First-principles data

Formula	Space group	Theory	E_form [eV atom⁻¹]
W3Ta	Pm-3n	MS-B86bl	0.12